Ge(111) terminated with one Br per outermost Ge atom, etch step (*Ge)2GeBr2 + HCl(g) → (*Ge)GeBr2Cl + *GeH (HCl breaking the Ge-Ge back bond; once the site has reacted with 1 Br2), lateral cell area of 1.25 nm²
functional: r²SCAN+rVV10
remark: this method missed its lab check on barriers; a barrierless path may exist; a higher saddle may lie on the way; an adsorbed atom starts beneath the surface; includes the strain of a crowded layer; other bonds change too; the path was followed in a higher electronic state; the saddle covers only a later part of the step; the saddle covers only part of the step
energy barrier for the back reaction: 0.86 eV

β-Si3N4(0001) with 6.0 NH2 and 6.0 NH per nm², etch step (*N)2(*NH)Zr(NH2) + HF(g) + H2O(g) → (*N)2(*NH)ZrF + H2O(g) + NH3(g) (HF replacing NH2, with H2O as the proton's relay; Zr in place of the reacting Si atom; the site also has a dative bond to *NH), 1.50 nm² cell
functional: HSE06-D3(BJ)//r²SCAN+rVV10
remark: r2SCAN+rVV10 missed its lab check on barriers; a barrierless path may exist; a higher saddle may lie on the way; the saddle covers only a later part of the step; the saddle covers only part of the step; the saddle may be that of another motion
energy barrier for the back reaction from the adsorbed product complex: 0.20 eV